Simulation summary

cyclo[C(CH₂CH₃)CHCH(O)CHCH]_ad + O_ad → cyclo[C(CHCH₃)CHCH(O)CHCH]_ad + OH_ad on the (101̄1) surface of Ru
functional: RPBE//rev-vdW-DF2
activation barrier from the separately adsorbed reactants: 1.42 eV